HSE06 + SOC predicts that free holes in α-triberyllium dinitride has a Seebeck coefficient S at T = 600 K and doping concentration 1e+18 cm⁻³ of 728 μV K⁻¹, a Seebeck coefficient S at T = 600 K and doping concentration 1e+19 cm⁻³ of 530 μV K⁻¹, a Seebeck coefficient S at T = 600 K and doping concentration 1e+20 cm⁻³ of 333 μV K⁻¹ and a Seebeck coefficient S at T = 600 K and doping concentration 1e+21 cm⁻³ of 148 μV K⁻¹.
r²SCAN+U+rVV10 gives RbCrCl$_3$ in C2/c a one-dimensional rms displacement of Rb atoms at 298 K of 0.188 Å, a one-dimensional rms displacement of Cr atoms at 298 K of 0.138 Å and a one-dimensional rms displacement of Cl atoms at 298 K of 0.155 Å.